DFT results

monoclinic Ba$_2$VF$_8$ [C2/m] by r2SCAN+U → vanadium site moment 0.78 μB
Mg14FeVO16 [P4/mmm] by r2SCAN+U → C$_{11}$ 314 GPa, C$_{12}$ 92.9 GPa, C$_{13}$ 95.6 GPa, C$_{33}$ 324 GPa, C$_{44}$ 135 GPa, C$_{66}$ 137 GPa